Calculated properties

PBE run on SiBC in P-6m2, on the lattice of GaBC finished: calculated band-gap energy = 0.00 eV
LDA run on Al2PAs in P-4m2 finished: calculated band-gap energy = 1.38 eV